monoclinic ZrO2 (P21/c), Ru on Zr's site, charge +2, spin 1, about C1 symmetry, nucleus: O with 1 Ru at 2.03 Å and 3 Zr at 2.23 to 2.40 Å, 2.03 Å from the atom with the most spin
functional: DD-PBE0 on HSE06 geometries
remark: the ground state is unsure
¹⁷O A_iso: -5.10 MHz
axial component of the ¹⁷O hyperfine tensor, (A∥ − A_iso)/2: 5.23 MHz
nuclear quadrupole coupling constant of ¹⁷O: -5.96 MHz
net spin within the atom's Voronoi cell: 0.083 electrons

alpha-Al2O3 (R-3c), Cd replacing Al (CdAl), charge 0, spin 1/2, about C1 symmetry, nucleus: O with 3 Al at 1.83 to 1.95 Å and 1 Cd at 2.23 Å, 2.67 Å from the atom with the most spin
functional: HSE06 hybrid DFT
¹⁷O A_iso: -7.24 MHz
axial component of the ¹⁷O hyperfine tensor, (A∥ − A_iso)/2: -11.4 MHz
nuclear quadrupole coupling constant of ¹⁷O: 2.43 MHz
η: 0.47
net spin within the atom's Voronoi cell: 0.063 electrons
site-projected net spin of s character (PAW sphere): 0.001 electrons

monoclinic HfO2 (P21/c), La on Hf's site next to La on Hf's site, charge -1, spin 1/2, about C1 symmetry, nucleus: O with 3 Hf at 2.06 to 2.13 Å, 2.51 Å from the atom with the most spin
functional: HSE06 hybrid DFT
remark: this charge is never the stable one
¹⁷O A_iso: -18.1 MHz
axial component of the ¹⁷O hyperfine tensor, (A∥ − A_iso)/2: -13.5 MHz
net spin within the atom's Voronoi cell: 0.078 electrons
site-projected net spin of s character (PAW sphere): 0.003 electrons
PAW-sphere p spin population of the atom: 0.069 electrons

ZrHfO4 (Pc), Sr-N pair (SrHf–NO), polar orthorhombic phase, Hf and Zr in alternate (001) planes, charge 0, spin 1/2, on the O site with 2 Hf and 1 Zr at a mean 2.11 Å, about C1 symmetry, nucleus: O with 2 Zr at 2.06 to 2.18 Å and 1 Hf at 2.13 Å, 2.68 Å from the atom with the most spin
functional: r²SCAN on HSE06 geometries
remark: in a test radical the isotropic part was over 25% off the all-electron value
¹⁷O A_iso: -12.5 MHz
axial component of the ¹⁷O hyperfine tensor, (A∥ − A_iso)/2: -5.43 MHz

quartz (SiO2) (P3221), Li-Ga pair (Li_i–Ga_Si), charge -1, spin 1/2, about C1 symmetry, nucleus: O with 2 Si at 1.60 to 1.61 Å, 3.35 Å from the atom with the most spin
functional: DD-PBE0 on HSE06 geometries
remark: this charge is never the stable one
¹⁷O A_iso: -30.9 MHz
axial component of the ¹⁷O hyperfine tensor, (A∥ − A_iso)/2: -2.13 MHz
nuclear quadrupole coupling constant of ¹⁷O: -5.76 MHz
net spin within the atom's Voronoi cell: 0.052 electrons